Calculated properties

| compound | space group | functional | magnetic moment [μB/atom] |
|---|---|---|---|
| orthorhombic cesium molybdenum selenide CsMoSe2 | Immm, orthorhombic | r²SCAN | 0.00 |